{"formula": "PdTl2F6", "sg": "P-3m1", "case": "(10-11) surface, 10.4 Å film", "xc": "HISS", "calculated bandgap energy [eV]": 4.3}
{"formula": "BaCuGeSr (11-20)", "sg": "R3m, #160", "case": "8.6 Å thin film", "xc": "r2SCAN meta-GGA", "specific surface energy [J m⁻²]": 0.6}
{"formula": "HfO4W (100)", "sg": "Cmmm, #65", "case": "6.8 Å thin film", "xc": "r2SCAN meta-GGA", "specific surface energy [J m⁻²]": 0.8}
{"formula": "N2O6Pd", "sg": "P21/c, #14", "case": "free-standing 2D crystal, 1L nanosheet", "xc": "DFT-LDA", "electron affinity [eV]": 5.8}
{"formula": "B3W2 (100)", "sg": "Imm2, #44", "case": "4.5 Å thin film", "xc": "r2SCAN+SOC", "work function Φ [eV]": 5.0}
{"formula": "BGa3P4", "sg": "Amm2, #38", "case": "Al(B) defect, 1-in-4 replacement", "xc": "HSE06 hybrid DFT", "calculated largest energy gap near the Fermi level [eV]": 1.801, "calculated ε(lowest unoccupied) − ε(highest occupied) [eV]": 1.801}
{"formula": "Ga6Te5Se", "sg": "Cm", "case": "sheet, 2 layers", "xc": "r2SCAN+D4", "remark": "doubtful", "ionization energy [eV]": 5.1}
{"formula": "Ga8RuZr2", "sg": "P4/mmm, #123", "case": "V(Ru)⁰ defect, 44-atom simulation cell", "xc": "GGA-PBEsol", "DOS near EF (about ±0.4 eV) [states/eV per atom]": 0.383}